First-principles data

Pd₂Si (dipalladium silicide) (P6̄2m, no. 189), missing Pd atom (VPd)
functional: PBEsol + transition-state theory with r2SCAN vibrations
remark: the same calculation in r2SCAN missed its lab check on diffusion in compounds; the vibrations may not be converged with the k-points; the crystal distorts easily, so it may depend on the cell; may be far off, as the crystal is nearly unstable; an unusually small prefactor, for which the harmonic approximation is untested
log10 D_defect (cm²/s) at 300 °C, in-plane (⊥ c): -15.0

oxidation of the Si-Si bond in the silicon cluster model SiH(SiH₃)₂-SiH₃ by H₂SO₅ in aqueous solution, microsolvated by 3 additional waters, 1 M etchant with its components preassociated, oxidation in a single step
functional: PBE0-D3(BJ)/SMD//B3LYP-D4
remark: this method missed its lab check; the change with temperature is unreliable
log10(k_Eyring/s⁻¹) per bond at 80 °C with 1 mol/L pre-associated etchant: -5.5
log10(k_Eyring/s⁻¹) per bond at 130 °C with 1 mol/L pre-associated etchant: -4.3

Rh(211) slab with a CH₃O adsorbate layer, 1.07 nm² surface supercell
functional: rev-vdW-DF2
remark: the surface itself rearranges
electron work function at a surface coverage of 10.3 nm⁻²: 3.75 eV
mean Bader partial charge summed over each adsorbate, at 10.3 adsorbates per square nanometer: -0.43 e

gas-phase ion-pair formation e⁻ + HNEt2 → CH3CH2NHCH2⁺ + CH3⁻ + e⁻, parent molecule: diethylamine
functional: r2SCAN-D4//ωB97X-D3(BJ)
remark: not checked against measurements
thermodynamic threshold (T = 0 K): 9.09 eV

bare TiN(100), reaction MoO2Cl2 → MoO2Cl* + Cl* at a full inhibitor layer of bis(dimethylamino)dimethylsilane (bound by SiMe2(NMe2)2 → SiC4H12N* + C2H6N*; 1.1 per nm²), less one molecule per cell,, 1.78 nm² cell
functional: r2SCAN+rVV10
remark: its electronic state is in doubt
Mo–Cl distance between the reacting atoms in the transition state: 3.91 Å
Cl–Ti distance between the reacting atoms in the transition state: 2.66 Å

the Σ17 (530)[001] symmetric tilt grain boundary in diamond-cubic Si
functional: r²SCAN
nearest-neighbour Si–Si distance: 2.30 Å

SrNi₃Ge₂ (P6₃/mmc, no. 194), r2SCAN-relaxed structure
functional: HSE06 + Boltzmann transport with a constant relaxation time
remark: the same calculation in r2SCAN missed its lab check on Hall coefficients for a constant mean free path; so anisotropic that a polycrystal's value can lie far from the mean
295 K ordinary Hall coeff. (low field, B along a, − for electrons, + for holes): 3.61 ×10⁻¹⁰ m³/C
low-field ordinary Hall coefficient RH at 295 K for B ∥ c: 0.947 ×10⁻¹⁰ m³/C
ordinary Hall coefficient R0 in the weak-field limit at 295 K, averaged over directions (negative for electron-like carriers): 2.72 ×10⁻¹⁰ m³/C

ReCl₃⁺ + O + 2e⁻ channel in electron ionization of gaseous ReOCl₃
functional: PBE0-D3(BJ)//ωB97X-D3(BJ)
remark: not checked against measurements
thermodynamic threshold (T = 0 K): 14.37 eV

Ga₂O₃ in the amorphous state, one H2 molecule, at one supercell's bottleneck, ringed by 5 Ga and 5 O atoms and centred 1.83 Å from the nearest atom of the empty host, with a closest H–O contact of 1.72 Å
functional: PBE0-D3(BJ) on r2SCAN+rVV10 geometries
remark: not checked against measurements; a learned potential made the glass; bonds of the glass change; for the intact gas, which may also react with the glass
Ea for permeation (highest transition state on the easiest route through the glass vs. the free gas): 1.60 eV
bottleneck energy of the easiest diffusion path through the glass, relative to the most stable site: 1.33 eV

zircon-type hafnium(IV) silicate, Sn incorporated on the Hf sublattice (SnHf), net charge -2 e
functional: r²SCAN
remark: such values missed their lab check; the frozen core may make Si's shifts 10 to 20% too large
initial-state Si 2p core-level binding-energy shift relative to the perfect crystal, averaged over 2 atoms 3.0 Å from the defect center: -0.85 eV
initial-state Si 2p BE shift vs. pristine bulk (one atom, 3.7 Å from defect center): -0.78 eV

polar orthorhombic Hf₀.₂₅Zr₀.₇₅O₂ (S.G. 29, Pca21), 1.56% O site vacancies, uncompensated, unstressed, disorder represented by a single Zr₂₄Hf₈O₆₃ quasirandom cell
functional: HSE
remark: not checked against measurements
average low-frequency dielectric constant at constant strain: 23.7
average ion-clamped dielectric constant ε∞: 4.80
low-frequency dielectric constant along [100], the long axis, at constant strain: 20.4
static relative permittivity εr along the b axis at constant strain: 25.5
static relative permittivity εr along the polar c-axis at constant strain: 25.1

chlorine–argon neutral-atom pair in isolation, lowest electronic state found, classical scattering, repulsive part of the potential, vs. center-of-mass energy
functional: scalar-relativistic Hartree-Fock
remark: not checked against measurements
σMT(E = 100 eV): 3.51 Å²
σMT(E = 300 eV): 2.01 Å²
σMT(E = 1000 eV): 0.865 Å²
σMT(E = 3000 eV): 0.371 Å²

V3CP (Cmcm), r2SCAN structure, axes a < c < b
functional: r2SCAN + Boltzmann transport with a constant mean free path
remark: this method missed its lab check; so anisotropic that a polycrystal's value can lie far from the mean
295 K ordinary Hall coeff. (low field, B along a, − for electrons, + for holes): -4.23 ×10⁻¹⁰ m³/C
295 K ordinary Hall coeff. (low field, B along b, − for electrons, + for holes): -1.22 ×10⁻¹⁰ m³/C
low-field ordinary Hall coefficient RH at 295 K for B ∥ c: -0.674 ×10⁻¹⁰ m³/C
ordinary Hall coefficient R0 in the weak-field limit at 295 K, averaged over directions (negative for electron-like carriers): -2.04 ×10⁻¹⁰ m³/C

CH₃CCH* → CH₃CC* + H* on Cu(111)
functional: r2SCAN+rVV10//rev-vdW-DF2
remark: not checked against measurements
surface reaction energy ΔE, each adsorbate in its own cell: 0.46 eV

SiSiSi ring adsorbed on Ru(0001)
functional: rev-vdW-DF2
remark: an adsorbate's atoms are at most weakly bonded to each other
total net Bader charge summed over the adsorbate atoms: 0.97 e
work function change upon adsorption at one adsorbate per 1.02 nm²: -0.15 eV
ω_max of the adsorbate (harmonic): 297 cm⁻¹

tetragonal P42/nmc phase of HfO₂ with 6.25% of its cations replaced by Sr, one adjacent cation plane after another along the c axis of the polar phase, and 3.12% of its O atoms removed for charge neutrality, Hf₃₀Sr₂O₆₂ supercell, zero stress
functional: r2SCAN+rVV10
remark: the tetragonal cell is distorted, and is tetragonal only on average
average effective coordination number of Sr: 7.6
mean bond length of strontium atoms: 2.516 Å
average effective coordination number of Hf: 6.6
mean bond length of hafnium atoms: 2.131 Å
average effective coordination number of O: 3.3
mean bond length of oxygen atoms: 2.136 Å